Calculated properties

At the HSE03 level, a neutral Mg vacancy (next to 2 Ga and 10 Mg) in Mg14CrGa (P-6m2) (32-atom cell) shows a density of states N(E) averaged over approximately E_F ± 0.4 eV of 0.355 states/eV per atom, a spin polarization ratio near the Fermi energy of -5.58 % and a maximum atom-resolved spin moment of 4.334 Bohr magnetons. At the r²SCAN+D3(BJ) level, a neutral Se vacancy (site 3 of 3) in Mo4S5Se3 (P3m1) (36-atom cell, from the pure elements) shows an energy of formation of 2.84 eV. At the PET-OMAD-S (machine-learned potential) level, a (11-20) slab of hexagonal ZnAuLa2Si2 (P-6m2, hexagonal) (8.5 Å thin film) shows a surface energy per unit area of 1.11 J/m2. At the optPBE-vdW level, a Cd_Ga center in tetragonal GaMgBa (P4/nmm, tetragonal) (1 out of 8) shows an energy of substitution of 0.26 eV.